At the r2SCAN level, Gd2OsAg [Fm-3m] shows a density ρ of 11.68 g/cm³, a decomposition energy (negative if stable) of 55 meV atom⁻¹, an E_coh per atom of 4.95 eV atom⁻¹ and a density of states at the Fermi level of 0.56 per eV per atom.
At the the study of a defect (r2SCAN, against HSE06's band edges) level, Sn on P's site in beta-ZnP2 [P21/c] shows a defect formation energy for a midgap Fermi level, minimized over the allowed atomic chemical potentials of 1.40 eV.
At the r2SCAN level, Sr7V4Te12O41 [P-1, triclinic] shows a shear modulus G of 23 GPa and a Young's modulus E of 59 GPa.
At the r2SCAN+rVV10 level, Tl2CdSnTe4 [I-42m, tetragonal] shows a minimum swap energy ΔE_swap over pairs of unlike atoms of 0.42 eV.
At the r2SCAN level, Hf3Ta2Ge3 [P63/mcm, hexagonal] shows a shear modulus G of 70 GPa and a Young's modulus E of 183 GPa.
At the RPBE level, the (111) surface of InSn2Ge4Te8 [P-1] shows a RPBE E_ads(H2O, molecular) of -0.09 eV.
According to r2SCAN, Cu6Al5 [Cm] has a bulk elastic modulus of 130 GPa.
According to r2SCANh, Fe2TiSi [Fm-3m] has an E_form of -0.39 eV atom⁻¹.
At the GW (G₀W₀@r2SCAN) level, Ca2MgO3 [P-3m1, trigonal] (start: r²SCAN) shows a calculated VBM–CBM gap of 6.94 eV.
According to r2SCAN, the Fe7Co4Ga (221) surface [C2/m, monoclinic] has a surface formation energy of 2.48 J/m2.
According to r2SCAN, Ba3Hf2O7 [I4/mmm, tetragonal] has a total magnetic moment per atom of 0.00 Bohr magnetons per atom.
At the GW (G₀W₀@r2SCAN) level, Zn7BeTi8N16 [P1, triclinic] (start: r²SCAN) shows a calculated VBM–CBM gap of 3.54 eV.